{"compound": "NbNiB4", "space_group": "Cmmm, #65", "method": "DFT (r2SCAN)", "volume per atom [Å3/atom]": 8.4}
{"compound": "SiSn", "space_group": "I213", "method": "PET-OMat-S (machine-learned potential)", "volume per atom [Å3/atom]": 24.4}
{"compound": "Mn3Pb", "space_group": "P6_3/mmc, #194", "method": "hybrid DFT (HSE06)", "remark": "doubtful", "volume per atom [Å3/atom]": 19.7}
{"compound": "TaTiWMo", "space_group": "P4mm, #99", "method": "PET-OMat-S (machine-learned potential)", "volume per atom [Å3/atom]": 16.5}
{"compound": "Nb5Ag", "space_group": "Cmmm, #65", "method": "hybrid DFT (HSE06)", "volume per atom [Å3/atom]": 17.8}
{"compound": "ordered Sn0.4Si0.1Ge0.5", "space_group": "Cm, #8", "method": "DFT (r2SCAN)", "volume per atom [Å3/atom]": 27.1}
{"compound": "Lu4N3", "space_group": "I4/mmm, #139", "method": "r²SCAN+SOC", "volume per atom [Å3/atom]": 15.2}
{"compound": "Au2Ge2BiSb", "space_group": "Pm, #6", "system": "uniaxial strain ∥ [001]: +0.5%", "method": "DFT (r2SCAN)", "volume per atom [Å3/atom]": 22.8}